Calculated properties

[r2SCAN+U] BiFe2ScO6 [R3], at a temperature of 600 K: frequency below which heat is carried in 100 nm grains (50%) = 57 cm-1, frequency below which heat is carried in 100 nm grains (90%) = 256 cm-1
[r2SCAN+rVV10] GeSiSe3 [P-31m], at a temperature of 600 K: frequency below which heat is carried in 100 nm grains (50%) = 38 cm-1, frequency below which heat is carried in 100 nm grains (90%) = 90 cm-1
[r²SCAN] Sc6MoO12 [R-3], at a temperature of 300 K: frequency below which heat is carried in 100 nm grains (50%) = 88 cm-1, frequency below which heat is carried in 100 nm grains (90%) = 283 cm-1
[r²SCAN] CuCd2(PO4)2 [P-1], at 600 K: frequency below which heat is carried in 100 nm grains (50%) = 58 cm-1, frequency below which heat is carried in 100 nm grains (90%) = 225 cm-1